compound & space group & method & shear modulus μ [GPa] & elastic modulus (E) [GPa] \\
\hline
Gd3Pt4Se & P4/mmm, no. 123 & r2SCAN meta-GGA & 52 & 136 \\
Lu2B3 & Cmcm & r2SCAN meta-GGA & 107 & 242 \\
TaB4 & P63/mmc & r2SCAN meta-GGA & 163 & 407 \\
EuNb2B6 & P6/mmm, no. 191 & r2SCAN meta-GGA & 202.6 & 466 \\
AmTe & Fm-3m & r2SCAN+rVV10 & 27 & 68 \\
CsUO3Cl & P21/m & r2SCAN meta-GGA & 14 & 36 \\
GdMgPt & P-62m, no. 189 & r2SCAN meta-GGA & 27 & 74 \\
CsCl-type LuCd & Pm-3m & r2SCAN meta-GGA & 34 & 87 \\